Computed values

Ag5F2Se [Cm] by r²SCAN => ε2 at 3 eV excluding the intraband (Drude) term 5.6, ε2 at 5 eV excluding the intraband (Drude) term 4.4
C3S2TeY6 [C2/m] by r²SCAN => ε2 at 3 eV excluding the intraband (Drude) term 4.9, ε2 at 5 eV excluding the intraband (Drude) term 8.2
BaIn6Pd4 [P-6m2] by r²SCAN => ε2 at 0.5 eV excluding the intraband (Drude) term 107, ε2 at 0.75 eV excluding the intraband (Drude) term 76, ε2 at 1 eV excluding the intraband (Drude) term 39, ε2 at 1.25 eV excluding the intraband (Drude) term 28, ε2 at 1.5 eV excluding the intraband (Drude) term 23, ε2 at 2 eV excluding the intraband (Drude) term 13
GaRhRuSn [F-43m] by r²SCAN => ε2 at 3 eV excluding the intraband (Drude) term 12, ε2 at 5 eV excluding the intraband (Drude) term 5.1
CSe5Y6 [C2/m] by r²SCAN => ε2 at 3 eV excluding the intraband (Drude) term 4.2, ε2 at 5 eV excluding the intraband (Drude) term 8.2
Hg3S2Tl4 [C2/m] by r²SCAN+rVV10 => ε2 at 0.5 eV excluding the intraband (Drude) term 1.1, ε2 at 0.75 eV excluding the intraband (Drude) term 1.7, ε2 at 1 eV excluding the intraband (Drude) term 5.5, ε2 at 1.25 eV excluding the intraband (Drude) term 8.9, ε2 at 1.5 eV excluding the intraband (Drude) term 14, ε2 at 2 eV excluding the intraband (Drude) term 17
Ca4P6Rh7 [Im-3m] by r²SCAN => ε2 at 0.5 eV excluding the intraband (Drude) term 32, ε2 at 0.75 eV excluding the intraband (Drude) term 39, ε2 at 1 eV excluding the intraband (Drude) term 33, ε2 at 1.25 eV excluding the intraband (Drude) term 28, ε2 at 1.5 eV excluding the intraband (Drude) term 28, ε2 at 2 eV excluding the intraband (Drude) term 23
AuPdZn4 [C2/m] by r²SCAN => ε2 at 0.5 eV excluding the intraband (Drude) term 33, ε2 at 0.75 eV excluding the intraband (Drude) term 21, ε2 at 1 eV excluding the intraband (Drude) term 24, ε2 at 1.25 eV excluding the intraband (Drude) term 20, ε2 at 1.5 eV excluding the intraband (Drude) term 12, ε2 at 2 eV excluding the intraband (Drude) term 11
TbZn12 [I4/mmm] by r²SCAN => ε2 at 0.5 eV excluding the intraband (Drude) term 59, ε2 at 0.75 eV excluding the intraband (Drude) term 52, ε2 at 1 eV excluding the intraband (Drude) term 43, ε2 at 1.25 eV excluding the intraband (Drude) term 32, ε2 at 1.5 eV excluding the intraband (Drude) term 30, ε2 at 2 eV excluding the intraband (Drude) term 35
Ca5PdPt2 [I4/mcm] by r²SCAN => ε2 at 3 eV excluding the intraband (Drude) term 6.7, ε2 at 5 eV excluding the intraband (Drude) term 4.9
Ir5RuV4 [P4/mmm] by r²SCAN => ε2 at 0.5 eV excluding the intraband (Drude) term 96, ε2 at 0.75 eV excluding the intraband (Drude) term 56, ε2 at 1 eV excluding the intraband (Drude) term 42, ε2 at 1.25 eV excluding the intraband (Drude) term 39, ε2 at 1.5 eV excluding the intraband (Drude) term 36, ε2 at 2 eV excluding the intraband (Drude) term 33
Ge2Ni4Si2Zr3 [Immm] by r²SCAN => ε2 at 0.5 eV excluding the intraband (Drude) term 59, ε2 at 0.75 eV excluding the intraband (Drude) term 32, ε2 at 1 eV excluding the intraband (Drude) term 29, ε2 at 1.25 eV excluding the intraband (Drude) term 28, ε2 at 1.5 eV excluding the intraband (Drude) term 25, ε2 at 2 eV excluding the intraband (Drude) term 20